Bi2RuTiO6 (space group No. 123) | SevenNet-0 (machine-learned potential) | softest optical mode frequency at q = 0 (negative if unstable) -222.4 1/cm
Co3Pd4Ni3 (space group No. 8) | PET-OMat-S (machine-learned potential) | softest optical mode frequency at q = 0 (negative if unstable) 81.00 1/cm